{"formula": "CaMg3O4", "sg": "Pmmm", "xc": "r2SCAN shifted to the HSE06 gap", "threshold energy for direct absorption of 1 per micrometer [eV]": 5.78, "theoretical absorption edge offset above E_g [eV]": 0.03, "threshold energy for direct absorption of 10 per micrometer [eV]": 6.66, "coefficient of direct absorption for 589 nm light [per μm]": 0.00, "photovoltaic efficiency limit of a 0.5 μm film from direct optical transitions [%]": 0.0}
{"formula": "Sr3Ir4Ga2", "sg": "C2/m", "xc": "r²SCAN", "C46 [GPa]": 7.2}
{"formula": "Pd3AgZn", "sg": "C2/m", "xc": "r²SCAN", "nearest-neighbour Pd–Zn distance [Å]": 2.58, "nearest-neighbour spacing d(Ag–Ag) [Å]": 2.76}
{"formula": "CaLaIr4Ga4", "sg": "P4/mmm", "xc": "r²SCAN", "remark": "metallic, and in good metals electrons carry most of the heat", "Pugh's ratio B/G": 2.27, "longitudinal sound velocity [km s⁻¹]": 4.21, "transverse wave speed c_T [km s⁻¹]": 2.21, "v_m [km s⁻¹]": 2.48, "Debye temp. [K]": 279, "minimum lattice contribution to the thermal conductivity [W/m·K]": 0.69}
{"formula": "In2GaF5", "sg": "C2/c", "xc": "GW (G0W0@r2SCAN)", "theoretical band-gap energy [eV]": 4.15}
{"formula": "RuI2Br", "sg": "Amm2", "xc": "r2SCAN+rVV10", "plasma frequency [eV]": 0.30, "square root of the mean-square Fermi velocity [×10⁵ m/s]": 1.14, "ρλ [×10⁻¹⁶ Ω m²]": 716, "minimum plasma frequency [eV]": 0.29, "ħω_p (max) [eV]": 0.32, "best-axis ρλ [×10⁻¹⁶ Ω m²]": 655}
{"formula": "Ce2Te4O11", "sg": "C2/c", "xc": "r2SCAN+U", "rate of change of the band gap with pressure [meV/GPa]": -98.3, "theoretical slope of E_g versus the natural logarithm of volume [eV]": 4.47, "theoretical dE_g^dir/d ln V [eV]": 4.55, "volume dependence of the magnetic moment, ∂ln m/∂ln V": 0.03, "incompressibility K [GPa]": 45.5}
{"formula": "Li2UTi2S6", "sg": "C2/m", "xc": "r²SCAN", "modulus of the U atomic spin moment with SO coupling [Bohr magnetons]": 1.73, "modulus of the Ti atomic spin moment with SO coupling [Bohr magnetons]": 0.75, "net spin moment with SOC [μB per formula unit]": 3.89}
{"formula": "Na3Cr2SbTe6", "sg": "C2/m", "xc": "r2SCAN+rVV10", "m_e* (15° from [100]) [m_e]": 0.39, "electron effective mass along b [m_e]": 0.61, "m_e* at 15° from the ab-plane normal [m_e]": 0.82}
{"formula": "RbLa2CuS4", "sg": "Cmcm", "xc": "r2SCAN+rVV10", "formation energy from the elements [eV atom⁻¹]": -1.96}
{"formula": "TiTe (titanium monotelluride)", "sg": "Pnma", "xc": "r²SCAN", "principal component of the electric field gradient at the titanium site [×10²¹ V/m²]": -1.84, "quadrupole asymmetry parameter for titanium": 0.22, "magnitude of e²qQ/h at the Ti site [MHz]": 11.0, "highest nuclear quadrupole resonance frequency of titanium [MHz]": 2.34, "principal component of the electric field gradient at the tellurium site [×10²¹ V/m²]": 3.19, "quadrupole asymmetry parameter for tellurium": 0.46}
{"formula": "TaMoPt2", "sg": "P4/mmm", "xc": "r²SCAN", "average atomic basin volume of tantalum from Bader analysis [Å^3]": 12.7, "average atomic basin volume of molybdenum from Bader analysis [Å^3]": 13.9, "average atomic basin volume of platinum from Bader analysis [Å^3]": 17.9}
{"formula": "Cu3Te2S", "sg": "Cmcm", "xc": "r²SCAN", "Re ε_r at 633 nm wavelength": 5.6, "imaginary relative permittivity (2nk) at 633 nm": 13}
{"formula": "MnFeZn2", "sg": "I4/mmm", "xc": "r²SCAN", "μ_0M [T]": 1.30, "spin polarization of the density of states at the Fermi level [%]": -51}
{"formula": "MnAl5", "sg": "P-62m", "xc": "r²SCAN", "nearest-neighbour spacing d(Al–Al) [Å]": 2.64, "nearest-neighbour Mn–Al distance [Å]": 2.74}
{"formula": "As2Se3 (arsenic triselenide)", "sg": "P-31c", "xc": "r2SCAN+rVV10", "nearest-neighbour As–Se distance [Å]": 2.61}